Simulation summary

With r²SCAN+U+rVV10, we obtain for Ni$_{3}$Ti$_{5}$Cl$_{24}$ (nickel titanium chloride) (space group C2/m, #12) a cell volume per atom of 23.8 Å^3/atom.
Calculations on the Ti-Cu-Ga compound Ti$_{5}$Cu$_{8}$Ga$_{3}$ (space group Pm$\bar{3}$m, #221) with r2SCAN meta-GGA yield a cell volume per atom of 13.6 Å^3/atom.
Calculations on TiAsO$_{3}$ (space group C2, #5) with r²SCAN+U+rVV10 yield a cell volume per atom of 13.5 Å^3/atom.
Calculations on PtTi$_{2}$Te$_{4}$ (platinum titanium telluride) (space group C2/m, #12) with r²SCAN+rVV10 yield a cell volume per atom of 26.3 Å^3/atom.